First-principles data

compound & space group & functional & remark & ΔH$_{mix}$ relative to Mg$_2$Zr$_2$Zn (I4/mmm) and Mg$_2$Zr$_2$Cd (I4/mmm) [meV per atom] \\
\hline
Mg4Zr4ZnCd & Cmmm & DFT-LDA & doubtful: it includes the strain energy of another functional's geometry & 13.89 \\